compound; space group; case; functional; result
YLuZrP3 (yttrium lutetium zirconium phosphide); Cmcm, No. 63; -; r2SCAN meta-GGA; "density 6.023 g/cm³; mean distance to the nearest neighbour 2.695 Å; lattice constant a 5.486 Å; lattice constant b 16.42 Å; lattice constant c 5.484 Å; mean distance from Y to its 6 nearest neighbours 2.761 Å"
LaZnGe; P-6m2; -; r2SCAN+SOC; volume 23.2 Å³ per atom
delafossite PdCoO2; -; +1.5% uniaxial strain along [0001]; LDA (VWN); "density of states within about 0.2 eV of the Fermi level 0.214 states/eV per atom; mean Fermi velocity 4.148 10⁵ m/s"
ordered Hg0.25Cd0.75S0.75Te0.25; R3m, No. 160; on the lattice of HgZn3S3Te; HISS; calculated band gap 0.56 eV
TiMo3B4; Pmm2; -; DFT (PBEsol); resistivity at 300 K 17.0 μΩ cm
intermetallic TaRu3; Pm-3m, No. 221; -; DFT (PBEsol); volume 14.3 Å³ per atom
TiAuIn; F-43m; -; PBEsol+DMFT; "largest lasting moment of a d shell in the paramagnet 0.007 μB; largest instantaneous moment of a d shell 1.663 μB"
intermetallic NiZn5; R32, No. 155; -; SevenNet-l3i5 (machine-learned potential); volume 13.7 Å³ per atom
ordered Ga0.75Al0.25As0.5Sb0.5; Pmm2, No. 25; +0.8% biaxial strain in the (100) plane; TM; "energy relative to the unstrained cell 1.665 meV/atom; mean in-plane stress, positive in tension 1.115 GPa"
Cs4Cd2SnSi; Amm2; -; LC-ωPBE+SOC; elastic Debye temperature 109.7 K
C6 Cs2 N6 Os1 Zn1; Fm-3m, No. 225; -; r2SCAN meta-GGA; energy of formation -0.31 eV per atom
CdSe (cadmium selenide); P42/mnm, No. 136; +3.6% shear strain between [110] and [001]; r2SCAN meta-GGA; lowest optical phonon at the zone centre (negative if imaginary) 11.47 cm⁻¹